Relaxed structures from a DFT study of these cases:
- tetrakis(dimethylamido)hafnium adsorbed on a full inhibitor layer of butylsilane (bound by SiH3(nBu) → SiC4H10* + H2; 6.3 per nm²) on bare Ru(0001)
- the reaction Hf(NMe2)4 → Hf(NMe2)3* + NMe2* (Hf(NMe2)4 = tetrakis(dimethylamido)hafnium) at a full inhibitor layer of butylsilane (bound by SiH3(nBu) → SiC4H10* + H2; 6.3 per nm²) on bare Ru(0001)
- the reaction Hf(NMe2)4 → C8H23HfN4* + H* (by C-H scission; Hf(NMe2)4 = tetrakis(dimethylamido)hafnium) at a full inhibitor layer of butylsilane (bound by SiH3(nBu) → SiC4H10* + H2; 6.3 per nm²) on bare Ru(0001)
- the reaction [C4H9Si]H* + Hf(NMe2)4 → [C4H9Si]Hf(NMe2)3* + HNMe2 (Hf(NMe2)4 = tetrakis(dimethylamido)hafnium) at a full inhibitor layer of butylsilane (bound by SiH3(nBu) → SiC4H10* + H2; 6.3 per nm²) on bare Ru(0001)
- tetrakis(dimethylamido)hafnium adsorbed on a full inhibitor layer of butylsilane (bound by SiH3(nBu) → SiC4H10* + H2; 6.3 per nm²), less one molecule per cell, on bare Ru(0001)
- the reaction Hf(NMe2)4 → C8H23HfN4* + H* (by C-H scission; Hf(NMe2)4 = tetrakis(dimethylamido)hafnium) at a full inhibitor layer of butylsilane (bound by SiH3(nBu) → SiC4H10* + H2; 6.3 per nm²), less one molecule per cell, on bare Ru(0001)
- the reaction Hf(NMe2)4 → Hf(NMe2)3* + NMe2* (Hf(NMe2)4 = tetrakis(dimethylamido)hafnium) at a full inhibitor layer of butylsilane (bound by SiH3(nBu) → SiC4H10* + H2; 6.3 per nm²), less one molecule per cell, on bare Ru(0001)
- the reaction [C4H9Si]H* + Hf(NMe2)4 → [C4H9Si]Hf(NMe2)3* + HNMe2 (Hf(NMe2)4 = tetrakis(dimethylamido)hafnium) at a full inhibitor layer of butylsilane (bound by SiH3(nBu) → SiC4H10* + H2; 6.3 per nm²), less one molecule per cell, on bare Ru(0001)

They can include metastable forms and reference structures, such as a clean host or a free molecule. Learned potentials proposed many of the starting structures, and made any amorphous part.

A slab (C48H124HfN4Ru100Si10), relaxed in r2SCAN+rVV10 with the first 50 atoms held:
287
Lattice="13.485 0 0 -6.7425 11.6784 0 0 0 35" pbc="T T F"
Ru 0 1.557 6
Ru 2.697 1.557 6
Ru 5.394 1.557 6
Ru 8.091 1.557 6
Ru 10.788 1.557 6
Ru -1.349 3.893 6
Ru 1.348 3.893 6
Ru 4.045 3.893 6
Ru 6.742 3.893 6
Ru 9.439 3.893 6
Ru -2.697 6.229 6
Ru 0 6.229 6
Ru 2.697 6.229 6
Ru 5.394 6.229 6
Ru 8.091 6.229 6
Ru -4.046 8.564 6
Ru -1.349 8.564 6
Ru 1.348 8.564 6
Ru 4.045 8.564 6
Ru 6.742 8.564 6
Ru -5.394 10.9 6
Ru -2.697 10.9 6
Ru 0 10.9 6
Ru 2.697 10.9 6
Ru 5.394 10.9 6
Ru 1.348 0.779 8.126
Ru 4.045 0.779 8.126
Ru 6.742 0.779 8.126
Ru 9.439 0.779 8.126
Ru 12.136 0.779 8.126
Ru 0 3.114 8.126
Ru 2.697 3.114 8.126
Ru 5.394 3.114 8.126
Ru 8.091 3.114 8.126
Ru 10.788 3.114 8.126
Ru -1.349 5.45 8.126
Ru 1.348 5.45 8.126
Ru 4.045 5.45 8.126
Ru 6.742 5.45 8.126
Ru 9.439 5.45 8.126
Ru -2.697 7.786 8.126
Ru 0 7.786 8.126
Ru 2.697 7.786 8.126
Ru 5.394 7.786 8.126
Ru 8.091 7.786 8.126
Ru -4.046 10.121 8.126
Ru -1.349 10.121 8.126
Ru 1.348 10.121 8.126
Ru 4.045 10.121 8.126
Ru 6.742 10.121 8.126
Ru -0.015 1.547 10.238
Ru 2.703 1.564 10.222
Ru 5.385 1.565 10.236
Ru 8.097 1.552 10.226
Ru 10.806 1.556 10.201
Ru -1.358 3.901 10.236
Ru 1.355 3.889 10.227
Ru 4.063 3.891 10.2
Ru 6.727 3.883 10.238
Ru 9.445 3.9 10.222
Ru -2.679 6.227 10.201
Ru -0.015 6.219 10.239
Ru 2.702 6.236 10.222
Ru 5.385 6.236 10.236
Ru 8.097 6.223 10.226
Ru -4.04 8.572 10.222
Ru -1.358 8.573 10.237
Ru 1.355 8.56 10.227
Ru 4.063 8.563 10.2
Ru 6.727 8.555 10.237
Ru -5.388 10.895 10.226
Ru -2.679 10.898 10.201
Ru -0.016 10.89 10.239
Ru 2.703 10.907 10.222
Ru 5.384 10.908 10.236
Ru 4.02 0.74 12.343
Ru 1.36 0.752 12.325
Ru 9.447 0.757 12.334
Ru 2.704 3.093 12.332
Ru 8.103 3.088 12.325
Ru 10.763 3.076 12.344
Ru 1.36 5.425 12.329
Ru 4.02 5.41 12.342
Ru 9.446 5.428 12.333
Ru -2.722 7.747 12.343
Ru 2.704 7.765 12.334
Ru 8.102 7.759 12.324
Ru -4.04 10.099 12.334
Ru 1.36 10.096 12.327
Ru 4.02 10.083 12.342
Ru 6.771 0.745 12.381
Ru 12.125 0.764 12.391
Ru 0.028 3.082 12.38
Ru 5.382 3.099 12.393
Ru -1.36 5.435 12.392
Ru 6.771 5.416 12.381
Ru 0.028 7.753 12.382
Ru 5.382 7.771 12.39
Ru -1.36 10.106 12.394
Ru 6.77 10.088 12.381
H 10.712 1.614 13.422
H 3.967 3.949 13.422
H -2.775 6.285 13.422
H 3.969 8.621 13.422
H -2.775 10.955 13.422
H 1.377 0.62 14.01
H 8.118 2.953 14.008
H 1.378 5.299 14.016
H 8.119 7.624 14.008
H 1.376 9.965 14.012
Si 8.165 0.029 14.127
Si 5.361 1.478 14.093
Si 1.422 2.361 14.122
Si -1.379 3.817 14.094
Si 8.165 4.695 14.124
Si 5.36 6.153 14.09
Si 1.422 7.04 14.128
Si -1.382 8.486 14.096
Si -5.325 9.364 14.123
Si 5.36 10.825 14.093
C 5.148 1.154 15.942
C -1.59 3.487 15.942
C 5.146 5.838 15.938
C -1.603 8.155 15.944
C 5.143 10.508 15.941
H 5.437 0.102 16.045
C 1.651 2.22 15.991
H -1.298 2.435 16.035
C 8.385 4.537 15.993
H 5.43 4.784 16.045
C 1.641 6.895 16
H -1.313 7.102 16.042
C -5.111 9.216 15.993
H 5.434 9.456 16.047
C 1.638 11.55 15.998
H 2.098 1.225 16.084
H 8.826 3.538 16.076
H 2.09 5.9 16.086
H -4.667 8.219 16.09
H 2.085 10.554 16.079
H 4.081 1.185 16.169
H 10.827 3.512 16.169
H 4.08 5.876 16.167
H -2.672 8.182 16.162
H 4.075 10.536 16.163
H 10.205 0.989 16.322
H 3.481 3.339 16.262
H 10.218 5.641 16.303
H 3.465 8.017 16.313
H -3.285 10.337 16.281
H 0.671 2.134 16.464
H 6.951 2.181 16.513
H 7.4 4.448 16.457
H 0.209 4.515 16.527
H 0.656 6.799 16.461
H 6.954 6.864 16.495
H 7.389 9.131 16.456
H 0.191 9.185 16.539
H 0.652 11.453 16.457
H -6.548 11.552 16.512
C 9.239 0.835 16.813
C 2.522 3.2 16.77
H 2.061 4.188 16.808
C 9.253 5.498 16.797
H 8.797 6.489 16.847
C 2.501 7.864 16.807
C -4.247 10.192 16.781
H -4.71 11.179 16.822
H 8.776 1.821 16.872
C 5.944 2.028 16.906
H 5.496 3.024 16.947
C -0.797 4.351 16.917
C 5.95 6.71 16.895
H 5.502 7.707 16.944
H 2.036 8.849 16.863
C -0.818 9.022 16.922
C 5.934 11.383 16.908
H 12.216 0.696 16.961
H -1.25 5.346 16.973
H -1.272 10.016 16.971
H 3.198 1.698 18.127
H 9.906 3.97 18.139
H 3.172 6.334 18.133
H -3.565 8.692 18.138
H 3.161 10.977 18.137
C 9.437 0.285 18.225
C 2.737 2.689 18.192
H -0.257 2.758 18.237
C 9.449 4.961 18.214
H 6.487 5.132 18.236
C 2.705 7.32 18.221
C -4.033 9.679 18.203
H 6.492 9.807 18.243
H 6.476 0.453 18.253
C 6.044 1.457 18.317
C -0.694 3.758 18.319
C 6.06 6.137 18.304
H -0.283 7.438 18.259
C -0.725 8.438 18.33
C 6.049 10.805 18.316
H 4.5 3.882 18.562
H -2.283 10.892 18.566
H 8.458 0.104 18.676
H 5.045 1.321 18.733
H 11.212 1.435 18.681
H 1.763 2.526 18.66
H -1.692 3.61 18.734
H 8.47 4.797 18.67
H 5.064 6.006 18.729
H -2.236 6.073 18.663
H 1.728 7.141 18.677
H -1.727 8.288 18.736
H 4.483 8.471 18.668
H -5.007 9.511 18.673
H 5.053 10.654 18.737
H 1.078 0.277 18.786
H 7.834 2.566 18.814
H 1.086 4.883 18.818
H 7.866 7.226 18.79
H 1.058 9.548 18.853
C 10.266 1.163 19.146
C 3.583 3.594 19.071
C -3.199 5.849 19.118
C 3.538 8.2 19.137
C -3.197 10.596 19.077
C 6.902 6.989 19.239
C 6.875 2.311 19.263
H 3.052 4.511 19.333
C 0.138 4.601 19.276
H -3.695 6.8 19.313
C 0.092 9.291 19.289
H -3.74 11.506 19.336
C -6.607 11.668 19.255
H 9.747 2.089 19.397
H 3.021 9.128 19.388
H -0.388 0.911 19.52
H 6.369 3.246 19.507
H 6.409 7.935 19.469
H -0.419 10.225 19.527
H -0.378 5.522 19.554
H 3.862 3.102 20.005
H -2.914 10.116 20.016
H 10.492 0.65 20.085
H -3.011 5.375 20.086
H 3.768 7.691 20.077
H 7.075 1.79 20.203
H 0.363 4.058 20.198
H 7.092 6.478 20.187
H 0.281 8.768 20.23
H -6.37 11.15 20.19
H 2.179 1.647 20.737
H 4.412 0.621 21.122
H -4.639 8.835 21.106
H 5.403 9.667 21.078
H -3.039 8.124 21.359
C 2.023 1.549 21.821
H 8.989 7.22 21.814
C -4.044 8.224 21.8
H 6.477 8.488 21.849
H 0.944 1.483 21.985
C 5.812 9.332 22.045
H 12.007 0.317 22.108
C 4.137 0.488 22.18
H 2.378 2.483 22.287
N 2.704 0.391 22.358
H -2.109 11.261 22.54
H 4.963 8.959 22.638
H 4.555 1.345 22.731
N 6.515 10.392 22.727
C 5.639 11.508 23.024
N -4.004 8.818 23.12
Hf -5.021 10.563 23.32
H 12.902 0.591 23.615
H 4.762 11.189 23.608
H -2.173 7.942 23.709
C -3.218 8.034 24.044
H -3.614 7.013 24.147
H -3.218 8.5 25.03
H 3.273 0.83 25.249
N -4.985 11.063 25.288
H 6.926 9.72 25.669
C 2.593 0.355 25.959
C -5.923 10.437 26.199
H 1.995 1.147 26.436
H 6.901 11.176 26.677
H -3.543 11.568 26.751
H -5.407 9.892 27.003

A slab (C48H124HfN4Ru100Si10), relaxed in r2SCAN+rVV10 with the first 50 atoms held:
287
Lattice="13.485 0 0 -6.7425 11.6784 0 0 0 35" pbc="T T F"
Ru 0 1.557 6
Ru 2.697 1.557 6
Ru 5.394 1.557 6
Ru 8.091 1.557 6
Ru 10.788 1.557 6
Ru -1.349 3.893 6
Ru 1.348 3.893 6
Ru 4.045 3.893 6
Ru 6.742 3.893 6
Ru 9.439 3.893 6
Ru -2.697 6.229 6
Ru 0 6.229 6
Ru 2.697 6.229 6
Ru 5.394 6.229 6
Ru 8.091 6.229 6
Ru -4.046 8.564 6
Ru -1.349 8.564 6
Ru 1.348 8.564 6
Ru 4.045 8.564 6
Ru 6.742 8.564 6
Ru -5.394 10.9 6
Ru -2.697 10.9 6
Ru 0 10.9 6
Ru 2.697 10.9 6
Ru 5.394 10.9 6
Ru 1.348 0.779 8.126
Ru 4.045 0.779 8.126
Ru 6.742 0.779 8.126
Ru 9.439 0.779 8.126
Ru 12.136 0.779 8.126
Ru 0 3.114 8.126
Ru 2.697 3.114 8.126
Ru 5.394 3.114 8.126
Ru 8.091 3.114 8.126
Ru 10.788 3.114 8.126
Ru -1.349 5.45 8.126
Ru 1.348 5.45 8.126
Ru 4.045 5.45 8.126
Ru 6.742 5.45 8.126
Ru 9.439 5.45 8.126
Ru -2.697 7.786 8.126
Ru 0 7.786 8.126
Ru 2.697 7.786 8.126
Ru 5.394 7.786 8.126
Ru 8.091 7.786 8.126
Ru -4.046 10.121 8.126
Ru -1.349 10.121 8.126
Ru 1.348 10.121 8.126
Ru 4.045 10.121 8.126
Ru 6.742 10.121 8.126
Ru -0.016 1.548 10.238
Ru 2.703 1.565 10.221
Ru 5.384 1.565 10.236
Ru 8.097 1.552 10.226
Ru 10.805 1.555 10.201
Ru -1.359 3.901 10.236
Ru 1.355 3.889 10.227
Ru 4.063 3.89 10.2
Ru 6.726 3.883 10.238
Ru 9.445 3.9 10.222
Ru -2.68 6.227 10.201
Ru -0.016 6.219 10.239
Ru 2.702 6.236 10.222
Ru 5.384 6.237 10.236
Ru 8.097 6.223 10.225
Ru -4.04 8.572 10.221
Ru -1.358 8.573 10.236
Ru 1.355 8.56 10.226
Ru 4.063 8.562 10.2
Ru 6.727 8.555 10.237
Ru -5.388 10.895 10.226
Ru -2.68 10.898 10.201
Ru -0.016 10.89 10.239
Ru 2.702 10.907 10.222
Ru 5.384 10.908 10.236
Ru 4.019 0.738 12.343
Ru 1.359 0.752 12.325
Ru 9.446 0.757 12.336
Ru 2.703 3.092 12.334
Ru 8.102 3.088 12.325
Ru 10.763 3.075 12.344
Ru 1.36 5.425 12.328
Ru 4.019 5.409 12.341
Ru 9.446 5.428 12.335
Ru -2.722 7.746 12.343
Ru 2.703 7.764 12.335
Ru 8.102 7.759 12.323
Ru -4.04 10.098 12.336
Ru 1.359 10.096 12.326
Ru 4.019 10.081 12.342
Ru 6.77 0.745 12.381
Ru 12.124 0.763 12.391
Ru 0.027 3.081 12.38
Ru 5.381 3.098 12.393
Ru -1.361 5.434 12.392
Ru 6.771 5.416 12.381
Ru 0.027 7.753 12.381
Ru 5.382 7.77 12.391
Ru -1.361 10.105 12.393
Ru 6.769 10.088 12.38
H 10.705 1.614 13.424
H 3.96 3.95 13.423
H -2.782 6.286 13.424
H 3.962 8.622 13.423
H -2.782 10.957 13.424
H 1.374 0.617 14.008
H 8.116 2.952 14.007
H 1.375 5.296 14.013
H 8.117 7.62 14.005
H 1.374 9.963 14.01
Si 8.162 0.027 14.126
Si 5.36 1.476 14.094
Si 1.418 2.36 14.122
Si -1.38 3.816 14.094
Si 8.163 4.695 14.125
Si 5.358 6.149 14.089
Si 1.42 7.039 14.127
Si -1.382 8.485 14.095
Si -5.328 9.363 14.123
Si 5.359 10.822 14.091
C 5.142 1.149 15.941
C -1.597 3.487 15.942
C 5.139 5.829 15.936
C -1.606 8.153 15.942
C 5.138 10.502 15.939
H 5.431 0.095 16.04
C 1.644 2.214 15.991
H -1.306 2.434 16.036
C 8.381 4.534 15.995
H 5.425 4.775 16.039
C 1.637 6.89 15.999
H -1.316 7.1 16.038
C -5.116 9.208 15.993
H 5.426 9.45 16.044
C 1.634 11.547 15.998
H 2.089 1.218 16.083
H 8.824 3.536 16.076
H 2.084 5.895 16.085
H -4.672 8.211 16.084
H 2.08 10.551 16.078
H 4.074 1.178 16.164
H 10.82 3.513 16.164
H 4.073 5.864 16.162
H -2.675 8.18 16.16
H 4.07 10.532 16.16
H 10.201 0.984 16.325
H 3.473 3.332 16.271
H 10.21 5.644 16.314
H 3.461 8.011 16.317
H -3.289 10.325 16.292
H 0.662 2.128 16.461
H 6.942 2.174 16.524
H 7.394 4.441 16.455
H 0.2 4.517 16.532
H 0.651 6.795 16.459
H 6.944 6.857 16.501
H 7.384 9.121 16.454
H 0.189 9.181 16.541
H 0.647 11.45 16.455
H -6.551 11.541 16.513
C 9.234 0.83 16.814
C 2.513 3.191 16.775
H 2.052 4.179 16.816
C 9.244 5.495 16.806
C 2.496 7.856 16.81
C -4.253 10.179 16.789
H -4.715 11.167 16.834
H 8.772 1.817 16.872
C 5.935 2.017 16.913
C -0.807 4.35 16.92
H 8.784 6.483 16.86
C 5.939 6.699 16.899
H 2.032 8.842 16.867
C -0.82 9.017 16.923
C 5.929 11.375 16.907
H 12.215 0.689 16.959
H 5.485 3.013 16.959
H -1.262 5.343 16.98
H 5.488 7.694 16.951
H -1.274 10.011 16.976
H 3.183 1.684 18.129
H 9.902 3.962 18.138
H 3.165 6.324 18.133
H -3.578 8.669 18.139
H 3.152 10.971 18.138
C 9.429 0.28 18.225
C 2.724 2.675 18.197
H -0.266 2.753 18.235
C 9.44 4.95 18.219
H 6.478 5.116 18.233
C 2.698 7.309 18.222
C -4.045 9.657 18.209
H 6.48 9.797 18.243
H 6.463 0.435 18.251
C 6.03 1.438 18.321
C -0.703 3.753 18.321
C 6.048 6.12 18.305
H -0.287 7.429 18.254
C -0.728 8.428 18.328
C 6.04 10.797 18.315
H 4.49 3.861 18.577
H -2.287 10.855 18.589
H 8.449 0.101 18.676
H 5.03 1.298 18.733
H 11.207 1.425 18.685
H 1.748 2.511 18.662
H -1.702 3.602 18.736
H 8.46 4.778 18.673
H 5.051 5.985 18.727
H -2.254 6.075 18.68
H 1.72 7.128 18.676
H -1.73 8.277 18.735
H 4.475 8.46 18.676
H -5.02 9.488 18.674
H 5.043 10.65 18.734
H 1.076 0.254 18.791
H 7.819 2.543 18.83
H 1.078 4.872 18.825
H 7.851 7.211 18.798
H 1.053 9.54 18.854
C 10.258 1.157 19.148
C 3.569 3.576 19.082
C -3.214 5.834 19.133
C 3.529 8.187 19.142
C -3.209 10.565 19.092
C 6.887 6.97 19.245
C 6.858 2.286 19.275
H 3.041 4.495 19.342
C 0.129 4.592 19.281
H -3.719 6.778 19.345
C 0.09 9.277 19.291
H -3.747 11.479 19.347
C -6.614 11.657 19.255
H 9.741 2.085 19.396
H 3.011 9.114 19.396
H -0.388 0.906 19.51
H 6.351 3.221 19.521
H 6.39 7.913 19.477
H -0.423 10.209 19.537
H -0.385 5.514 19.558
H 3.841 3.081 20.016
H -2.937 10.081 20.032
H 10.479 0.644 20.088
H -3.019 5.347 20.092
H 3.758 7.675 20.081
H 7.054 1.76 20.213
H 0.35 4.048 20.203
H 7.076 6.455 20.19
H 0.282 8.749 20.228
H -6.39 11.143 20.195
H 2.152 1.622 20.741
H 5.364 9.664 21.03
H -4.656 8.829 21.13
H 4.367 0.564 21.159
H -3.086 8.085 21.46
C 1.983 1.533 21.824
H 8.903 7.207 21.83
C -4.11 8.202 21.849
H 6.42 8.495 21.842
H 11.947 0.327 22.032
H 0.901 1.483 21.975
C 5.749 9.34 22.011
C 4.077 0.446 22.215
H 2.345 2.464 22.288
N 2.641 0.368 22.376
H 4.885 8.971 22.586
H -2.183 11.217 22.591
N 6.432 10.408 22.701
H 4.498 1.305 22.762
C 5.547 11.525 22.962
N -4.129 8.787 23.173
Hf -5.114 10.556 23.332
H 4.651 11.211 23.519
H 12.791 0.612 23.565
H -2.362 7.855 23.867
C -3.422 7.977 24.138
H -3.853 6.967 24.212
H -3.467 8.439 25.125
H 3.027 0.961 25.273
N -5.12 11.088 25.291
H 6.889 9.63 25.648
C 2.359 0.452 25.969
C 7.45 10.403 26.183
H 1.686 1.206 26.406
H 6.717 11.093 26.628
H 2.966 0.048 26.793
H -5.504 9.911 27.012

A slab (C44H114HfN4Ru100Si9), relaxed in r2SCAN+rVV10 with the first 50 atoms held:
272
Lattice="13.485 0 0 -6.7425 11.6784 0 0 0 35" pbc="T T F"
Ru 0 1.557 6
Ru 2.697 1.557 6
Ru 5.394 1.557 6
Ru 8.091 1.557 6
Ru 10.788 1.557 6
Ru -1.349 3.893 6
Ru 1.348 3.893 6
Ru 4.045 3.893 6
Ru 6.742 3.893 6
Ru 9.439 3.893 6
Ru -2.697 6.229 6
Ru 0 6.229 6
Ru 2.697 6.229 6
Ru 5.394 6.229 6
Ru 8.091 6.229 6
Ru -4.046 8.564 6
Ru -1.349 8.564 6
Ru 1.348 8.564 6
Ru 4.045 8.564 6
Ru 6.742 8.564 6
Ru -5.394 10.9 6
Ru -2.697 10.9 6
Ru 0 10.9 6
Ru 2.697 10.9 6
Ru 5.394 10.9 6
Ru 1.348 0.779 8.126
Ru 4.045 0.779 8.126
Ru 6.742 0.779 8.126
Ru 9.439 0.779 8.126
Ru 12.136 0.779 8.126
Ru 0 3.114 8.126
Ru 2.697 3.114 8.126
Ru 5.394 3.114 8.126
Ru 8.091 3.114 8.126
Ru 10.788 3.114 8.126
Ru -1.349 5.45 8.126
Ru 1.348 5.45 8.126
Ru 4.045 5.45 8.126
Ru 6.742 5.45 8.126
Ru 9.439 5.45 8.126
Ru -2.697 7.786 8.126
Ru 0 7.786 8.126
Ru 2.697 7.786 8.126
Ru 5.394 7.786 8.126
Ru 8.091 7.786 8.126
Ru -4.046 10.121 8.126
Ru -1.349 10.121 8.126
Ru 1.348 10.121 8.126
Ru 4.045 10.121 8.126
Ru 6.742 10.121 8.126
Ru -0.004 1.539 10.24
Ru 10.791 1.548 10.228
Ru 2.703 1.557 10.247
Ru 5.405 1.568 10.242
Ru 8.095 1.551 10.203
Ru -1.363 3.904 10.231
Ru 1.355 3.89 10.222
Ru 4.064 3.889 10.189
Ru 6.724 3.888 10.237
Ru 9.446 3.911 10.224
Ru -2.683 6.229 10.203
Ru -0.016 6.218 10.238
Ru 2.701 6.236 10.226
Ru 5.385 6.24 10.237
Ru 8.095 6.227 10.242
Ru -4.042 8.581 10.24
Ru -1.362 8.572 10.232
Ru 1.35 8.562 10.247
Ru 4.064 8.56 10.191
Ru 6.729 8.562 10.243
Ru -2.691 10.9 10.22
Ru -0.005 10.887 10.215
Ru 2.695 10.899 10.244
Ru 5.39 10.908 10.23
Ru -5.39 10.901 10.255
Ru 6.817 0.706 12.292
Ru 9.396 0.748 12.302
Ru 2.694 3.107 12.295
Ru 8.105 3.058 12.31
Ru 10.758 3.082 12.349
Ru 1.357 5.432 12.331
Ru 4.024 5.413 12.337
Ru 8.102 7.772 12.349
Ru -4.022 10.105 12.34
Ru 3.982 10.068 12.331
Ru -1.341 10.151 12.334
Ru 1.345 10.153 12.302
Ru 4.03 0.733 12.374
Ru 1.363 0.762 12.385
Ru 12.11 0.781 12.365
Ru 0.024 3.082 12.363
Ru 5.385 3.101 12.402
Ru 6.758 5.423 12.395
Ru 9.434 5.433 12.362
Ru -1.363 5.45 12.39
Ru -2.718 7.759 12.351
Ru 0.004 7.768 12.388
Ru 2.707 7.78 12.358
Ru 5.37 7.784 12.353
Ru 6.752 10.096 12.411
H 10.795 1.623 13.398
H 3.977 3.905 13.401
H -2.758 6.28 13.429
H 2.798 9.317 13.44
H 8.201 2.793 13.955
H 1.393 5.334 14.038
H 8.16 7.677 14.049
H 4.013 0.635 14.101
Si 5.55 1.448 14.084
Si 1.41 2.463 14.137
Si -1.358 3.837 14.086
Si 8.119 4.592 14.113
Si 5.332 6.222 14.099
Si 1.369 7.043 14.117
Si -1.389 8.627 14.088
Si -5.323 9.415 14.15
Si 5.281 10.847 14.07
H 1.387 0.788 14.168
H 3.128 2.961 15.708
H 1.859 4.143 15.726
H 10.444 1.067 15.79
C 2.041 3.063 15.815
C 6.096 1.286 15.881
H 7.128 1.659 15.856
C -1.658 3.59 15.932
C 5.016 5.883 15.941
H -2.717 7.873 15.936
C -1.744 8.381 15.933
C 5.046 11.042 15.923
H 10.741 3.501 16.032
C 8.152 4.34 15.98
H 4.035 5.392 15.952
C 1.542 7.139 15.982
H 0.961 9.234 16.035
C 8.088 9.315 16.036
H 6.186 0.209 16.059
H -1.253 2.603 16.184
H 8.858 3.524 16.167
H 7.173 3.923 16.242
H 7.098 8.871 16.202
H 5.724 5.121 16.273
H 2.417 6.549 16.268
H -1.03 7.654 16.327
H 5.957 11.541 16.266
C 10.599 0.186 16.425
H 0.681 6.62 16.417
H -4.681 8.549 16.353
H 2.644 8.954 16.379
H 5.049 10.052 16.394
H -2.382 10.398 16.381
H 2.929 11.285 16.362
H -5.719 11.427 16.442
H 7.888 6.41 16.545
H 4.423 7.879 16.515
H -1.532 5.634 16.587
C 1.642 8.55 16.559
H 9.523 5.821 16.736
H 5.104 2.997 16.774
H -0.056 4.722 16.823
C -1.789 9.602 16.845
C -1.145 4.655 16.892
C 8.47 5.538 16.865
C 5.032 7.059 16.91
C -5.26 10.557 16.917
C 5.33 1.952 17.021
H 6.05 7.454 16.993
H -0.781 10.01 16.96
H -4.207 10.823 17.033
H 4.359 1.459 17.158
C 1.629 2.594 17.206
H 0.543 2.486 17.291
H 2.049 1.605 17.403
C 10.864 0.631 17.863
H 11.796 1.208 17.873
H 9.538 2.332 17.858
H 1.722 4.576 18.02
C 1.328 8.554 18.051
H -3.39 8.941 18.112
H 6.551 10.018 18.147
H 7.072 2.431 18.167
H 3.214 3.684 18.154
H 3.51 6.338 18.247
H 0.301 8.198 18.193
C -2.352 9.266 18.223
H 0.89 10.668 18.2
C 6.125 1.905 18.322
C 2.129 3.585 18.258
C -1.545 4.391 18.339
C 8.186 5.255 18.338
C 4.543 6.696 18.308
C -5.889 10.313 18.291
H 10.848 4.35 18.401
H 7.121 5.019 18.45
H 6.391 0.864 18.533
C 9.754 1.462 18.481
H 4.322 11.426 18.482
H 8.832 0.889 18.573
H -1.192 3.396 18.636
H 8.721 4.349 18.643
H 1.965 7.821 18.555
H -1.814 8.402 18.627
H 2.538 10.246 18.641
H 5.128 5.852 18.691
C 1.501 9.914 18.703
H -5.396 9.45 18.753
H -2.677 11.335 18.79
H 0.355 0.67 18.851
H 4.152 8.756 18.852
H -1.399 6.432 19.038
H 7.988 7.306 18.999
H 9.622 6.658 19.151
C -2.265 10.417 19.216
C -5.827 11.497 19.241
C -1.016 5.443 19.301
H 0.075 5.498 19.271
C 8.562 6.41 19.252
C 4.64 7.871 19.269
H 1.945 0.144 19.399
H 5.158 3.551 19.356
H 10.028 1.827 19.474
C 5.404 2.498 19.521
H 5.682 8.135 19.467
H -1.227 10.622 19.486
H 4.468 1.971 19.721
C 1.78 3.227 19.695
H 0.702 3.114 19.827
H 1.219 9.899 19.759
H 2.245 2.288 19.998
H -2.813 10.199 20.135
H 4.169 7.651 20.229
H -6.248 11.246 20.217
H -1.311 5.237 20.332
H 8.371 6.176 20.302
H 6.017 2.44 20.423
H 2.118 4.003 20.386
H 4.917 10.588 20.539
H 0.699 7.601 20.697
H 5.813 5.513 21.02
H 2.059 6.502 20.974
H 3.258 10.527 21.155
C 1.261 7.06 21.473
C 4.303 10.638 21.451
H 6.396 7.024 21.728
H 0.567 6.329 21.918
H 4.435 11.647 21.872
C 5.928 6.067 21.965
H 6.759 9.615 21.996
H 3.834 4.402 22.066
H 0.235 9.378 22.322
N 4.671 9.613 22.396
N 1.804 7.965 22.463
H 6.627 5.495 22.594
N 4.659 6.272 22.621
C 6.048 9.728 22.831
C 4.001 5.027 22.956
C 0.76 8.765 23.071
Hf 3.721 7.995 23.158
H 6.251 10.699 23.307
H 3.018 5.215 23.406
H 0.001 8.142 23.57
H 6.29 8.953 23.571
H 4.583 4.43 23.675
H 1.174 9.444 23.822
H 3.665 10.313 25.132
N 3.699 8.214 25.191
H 3.78 6.159 25.627
C 3.644 9.497 25.859
C 3.72 7.123 26.14
H 2.73 9.606 26.464
H 4.498 9.636 26.54
H 2.818 7.109 26.771
H 4.585 7.189 26.817
